Simulation summary

crystal	space group	system	functional	remark	result
In3P2Sb	I4/mmm	at 1 GPa	r2SCAN+SOC	-	V/N 23.1 Å³ per atom
trigonal Ba2GeTe3	P-3m1, No. 164	-	DFT-HSE06	-	volumetric mass density 5.374 g/cc; nearest-neighbor distance averaged over all atoms 3.299 Å; cell parameter a 4.727 Å; c-axis lattice parameter 11.66 Å; mean Ge-site bond distance (CN = 6) 3.139 Å
La6HfSc2	C2/m	-	DFT-HSE06	-	density of states within about 0.4 eV of the Fermi energy 1.024 states/eV per atom
orthorhombic C5H5BrClN	Pca21, No. 29	under 1.5 GPa	HISS	-	calculated bandgap energy 4.52 eV
orthorhombic ZrSn5Ga2O2	Amm2, No. 38	-	DFT-r2SCAN	-	V/N 20.6 Å³ per atom
cubic TaRuPd4	F-43m, No. 216	using the TaRuNi4 cell parameters	MS-B86bl	-	calculated bandgap energy 0.00 eV
orthorhombic Ni2Ag6In	Immm, No. 71	-	DFT-PBEsol	without LO-TO splitting	ω_max(Γ) 186 1/cm
monoclinic NaHgSe	C2/m, No. 12	-	WC	-	V/N 27.4 Å³ per atom
Hg3S2Se	P63mc	+1% biaxial strain in the (0001) plane	DFT-r2SCAN	-	strain along the (0001) plane normal -0.903 %
orthorhombic Hf4C3S	Cmmm, No. 65	-	DFT-HSE06	-	density of states within about 0.2 eV of the Fermi energy 0.188 states/eV per atom
SiTe	Cmc21	+1.5% uniaxial strain along [001]	SCAN0	-	calculated minimum vertical band gap 1.928 eV
VPd5Si	P4/mmm	-	DFT-PBEsol	-	formation energy per atom -0.47 eV/atom